Ge2Si5 [C2/m] was studied in HISS, where its calculated band gap equals 1.30 eV.
Within WC, the (111) surface of Na2PdH6 [Fm-3m] (4.2 Å film) is found to have a calculated band gap of 3.63 eV.
The (110) surface of intermetallic Rh2CuAl3 [P4/mmm] (t_film = 8.3 Å) was studied in HISS, where its calculated band gap equals 0.00 eV.
The (0001) surface of americium chloride AmCl3 [P6_3/m] (t_film = 8.2 Å) was studied in HSE (remark: doubtful), where its calculated band gap equals 2.22 eV.
intermetallic TaMoWAl [I4/mmm] was studied in r²SCAN, where its calculated band gap equals 0.00 eV.
Within HSE, the (110) surface of monoclinic HfO2 [P2_1/c] (t_film = 3.6 Å) is found to have a calculated band gap of 5.48 eV. As measured, bulk HfO2 (monoclinic, P21/c) has a band gap of 5.8 eV.
Within GGA-PBEsol, a slab cut parallel to the (001) plane of intermetallic Ba2PdGa2 (~11 Å thick, indexed on the ordered crystal's axes) is found to have a calculated band gap of 0.00 eV.
An ultrathin sheet of Pd2PtSe3Te3 [R3] (N = 2 layers) was studied in HSE06+D3(BJ), where its calculated band gap equals 0.00 eV.